DFT results

crystal; system; functional; remark; eigenvalue of A(²⁹Si) closest to zero [MHz]; intermediate-magnitude principal value of the ²⁹Si hyperfine tensor [MHz]; ²⁹Si HF tensor principal value A_ii (largest in magnitude) [MHz]
Si; sulfur-carbon pair (S_Si–C_Si), charge +1, spin 1/2, about C3v symmetry, nucleus: Si with 4 Si at 2.35 to 2.36 Å, 4.01 Å from the atom with the most spin, mean of 3 alike; HSE; "sensitive to the k-mesh; the isotropic part lacks core polarization"; 3.88; 4.78; 5.23